Relaxed structures from a DFT study of MoCl4 adsorbed on Mo(321) precovered with 10.8 O per nm²

They can include metastable forms and reference structures, such as a clean host or a free molecule. Learned potentials proposed many of the starting structures, and made any amorphous part.

A slab (Cl4Mo67O12), relaxed in rev-vdW-DF2 with the first 30 atoms held:
83
Lattice="9.9571 0 0 -1.9914 11.1768 0 0 0 25" pbc="T T F"
Mo 0 0 6
Mo 7.966 1.863 6
Mo 5.974 3.726 6
Mo 3.983 5.588 6
Mo 1.991 7.451 6
Mo 0 9.314 6
Mo 2.987 0.532 6.841
Mo 0.996 2.395 6.841
Mo 8.961 4.258 6.841
Mo 6.97 6.121 6.841
Mo 4.978 7.983 6.841
Mo 2.987 9.846 6.841
Mo 5.974 1.065 7.683
Mo 3.983 2.927 7.683
Mo 1.991 4.79 7.683
Mo 0 6.653 7.683
Mo 7.966 8.516 7.683
Mo 5.974 10.379 7.683
Mo 8.961 1.597 8.525
Mo 6.97 3.46 8.525
Mo 4.978 5.322 8.525
Mo 2.987 7.185 8.525
Mo 0.996 9.048 8.525
Mo -0.996 10.911 8.525
Mo 3.983 0.266 9.366
Mo 1.991 2.129 9.366
Mo 0 3.992 9.366
Mo 7.966 5.854 9.366
Mo 5.974 7.717 9.366
Mo 3.983 9.58 9.366
Mo 6.974 0.81 10.179
Mo 4.984 2.663 10.184
Mo 2.983 4.528 10.179
Mo 0.983 6.381 10.182
Mo -0.997 8.257 10.184
Mo 6.968 10.121 10.171
Mo 0.013 1.339 11.044
Mo 0.036 10.649 11.041
Mo 7.965 3.21 11.08
Mo 5.98 5.061 11.089
Mo 3.981 6.889 11.072
Mo 2.009 8.759 11.078
Mo 3.001 1.873 11.924
Mo 0.985 3.737 11.897
Mo 6.923 7.487 11.887
Mo 4.972 9.314 11.908
Mo 3.018 11.171 11.904
Mo 8.926 5.622 11.972
Mo 8.047 0.538 12.704
Mo 6.008 2.368 12.745
Mo 4.026 4.218 12.699
Mo 1.977 6.076 12.744
Mo 0.064 7.964 12.695
Mo 8.062 9.877 12.69
Mo 0.959 1.195 13.617
Mo 0.986 10.556 13.632
Mo 8.924 3.124 13.658
Mo 6.83 4.996 13.749
Mo 2.988 8.615 13.666
Mo 4.812 6.735 13.784
O 7.247 1.609 14.237
O 5.238 3.512 14.235
O 3.249 5.293 14.226
O 1.243 7.252 14.223
O -0.692 9.107 14.216
O 7.286 10.979 14.24
Mo 7.795 7.544 14.339
Mo 5.934 9.354 14.34
Mo 5.79 0.01 14.41
Mo 1.758 3.78 14.425
Mo 3.788 1.911 14.554
Mo -0.265 5.614 14.615
O 0.349 2.474 15.029
O 2.358 9.928 15.023
O 2.334 0.665 15.056
O 8.233 4.353 15.095
O 5.007 1.192 15.774
O 1.029 4.924 15.812
Cl 3.664 7.415 15.962
Mo 6.099 7.185 16.132
Cl 8.599 6.99 16.618
Cl 5.933 9.521 16.803
Cl 5.804 5.039 16.907

A slab (Cl4Mo67O12), relaxed in rev-vdW-DF2 with the first 30 atoms held:
83
Lattice="9.9571 0 0 -1.9914 11.1768 0 0 0 25" pbc="T T F"
Mo 0 0 6
Mo 7.966 1.863 6
Mo 5.974 3.726 6
Mo 3.983 5.588 6
Mo 1.991 7.451 6
Mo 0 9.314 6
Mo 2.987 0.532 6.841
Mo 0.996 2.395 6.841
Mo 8.961 4.258 6.841
Mo 6.97 6.121 6.841
Mo 4.978 7.983 6.841
Mo 2.987 9.846 6.841
Mo 5.974 1.065 7.683
Mo 3.983 2.927 7.683
Mo 1.991 4.79 7.683
Mo 0 6.653 7.683
Mo 7.966 8.516 7.683
Mo 5.974 10.379 7.683
Mo 8.961 1.597 8.525
Mo 6.97 3.46 8.525
Mo 4.978 5.322 8.525
Mo 2.987 7.185 8.525
Mo 0.996 9.048 8.525
Mo -0.996 10.911 8.525
Mo 3.983 0.266 9.366
Mo 1.991 2.129 9.366
Mo 0 3.992 9.366
Mo 7.966 5.854 9.366
Mo 5.974 7.717 9.366
Mo 3.983 9.58 9.366
Mo 6.967 0.811 10.184
Mo 4.963 2.674 10.213
Mo 2.982 4.517 10.193
Mo 0.999 6.378 10.204
Mo -0.989 8.261 10.18
Mo 6.975 10.128 10.167
Mo 3.989 6.898 11.05
Mo 0.019 1.342 11.055
Mo 7.949 3.206 11.062
Mo 5.959 5.057 11.092
Mo 2.016 8.765 11.071
Mo 0.044 10.658 11.051
Mo 5.002 0.007 11.924
Mo 0.949 3.743 11.929
Mo 8.898 5.621 11.936
Mo 6.952 7.487 11.853
Mo 4.982 9.321 11.877
Mo 2.989 1.898 11.965
Mo 8.043 0.541 12.693
Mo 1.988 6.026 12.691
Mo 0.06 7.959 12.679
Mo 8.076 9.867 12.688
Mo 5.998 2.386 12.753
Mo 3.968 4.289 12.778
Mo 0.979 1.17 13.623
Mo 8.858 3.089 13.622
Mo 4.937 6.782 13.644
Mo 2.981 8.504 13.618
Mo 1.008 10.502 13.63
Mo 6.836 4.97 13.747
O 7.244 1.609 14.221
O 1.258 7.196 14.189
O -0.673 9.098 14.213
O 7.279 10.956 14.233
O 5.25 3.548 14.252
Mo 7.831 7.528 14.334
Mo 5.93 9.319 14.286
Mo 3.813 11.13 14.42
Mo -0.214 5.587 14.542
Mo 3.813 1.915 14.583
Mo 1.686 3.696 14.611
O 2.358 0.589 15.049
O 0.234 2.412 15.024
O 2.406 9.826 15.002
O 8.275 4.35 15.073
O 5.088 1.095 15.764
O 3.038 3.186 15.823
Cl 3.69 6.909 15.769
O 1.024 4.966 15.879
Mo 6.11 7.049 16.082
Cl 8.608 7.046 16.605
Cl 5.664 9.359 16.73
Cl 6.022 4.939 16.956

A slab (Mo66O12), relaxed in rev-vdW-DF2 with the first 30 atoms held:
78
Lattice="9.9571 0 0 -1.9914 11.1768 0 0 0 25" pbc="T T F"
Mo 0 0 6
Mo 7.966 1.863 6
Mo 5.974 3.726 6
Mo 3.983 5.588 6
Mo 1.991 7.451 6
Mo 0 9.314 6
Mo 2.987 0.532 6.841
Mo 0.996 2.395 6.841
Mo 8.961 4.258 6.841
Mo 6.97 6.121 6.841
Mo 4.978 7.983 6.841
Mo 2.987 9.846 6.841
Mo 5.974 1.065 7.683
Mo 3.983 2.927 7.683
Mo 1.991 4.79 7.683
Mo 0 6.653 7.683
Mo 7.966 8.516 7.683
Mo 5.974 10.379 7.683
Mo 8.961 1.597 8.525
Mo 6.97 3.46 8.525
Mo 4.978 5.322 8.525
Mo 2.987 7.185 8.525
Mo 0.996 9.048 8.525
Mo -0.996 10.911 8.525
Mo 3.983 0.266 9.366
Mo 1.991 2.129 9.366
Mo 0 3.992 9.366
Mo 7.966 5.854 9.366
Mo 5.974 7.717 9.366
Mo 3.983 9.58 9.366
Mo 6.979 0.807 10.192
Mo 4.979 2.658 10.194
Mo 2.99 4.523 10.184
Mo 0.992 6.384 10.193
Mo -0.99 8.256 10.189
Mo 6.979 10.119 10.184
Mo 0.016 1.332 11.055
Mo 7.967 3.2 11.084
Mo 5.991 5.051 11.08
Mo 3.995 6.892 11.08
Mo 2.015 8.765 11.079
Mo 0.031 10.65 11.06
Mo 5 0.004 11.913
Mo 2.996 1.878 11.945
Mo 0.991 3.718 11.908
Mo 6.943 7.48 11.908
Mo 4.991 9.332 11.895
Mo 8.936 5.617 11.967
Mo 8.07 0.558 12.721
Mo 4.025 4.219 12.73
Mo 1.97 6.058 12.747
Mo 0.051 7.978 12.716
Mo 8.074 9.876 12.719
Mo 6.02 2.361 12.759
Mo 0.953 1.194 13.645
Mo 4.833 6.755 13.629
Mo 2.951 8.575 13.598
Mo 8.935 3.126 13.664
Mo 6.848 4.983 13.682
Mo 0.966 10.537 13.652
O 1.262 7.248 14.235
Mo 5.844 9.241 14.212
O 7.217 1.566 14.259
O 5.254 3.522 14.26
O 3.287 5.371 14.261
Mo 7.786 7.48 14.284
O -0.68 9.101 14.259
O 7.242 10.922 14.271
Mo 1.779 3.796 14.449
Mo 3.793 11.124 14.41
Mo 3.78 1.903 14.563
Mo -0.262 5.668 14.587
O 0.367 2.502 15.047
O 2.372 9.839 15.019
O 2.329 0.65 15.076
O 8.227 4.416 15.084
O 4.994 1.141 15.765
O 0.971 4.978 15.808
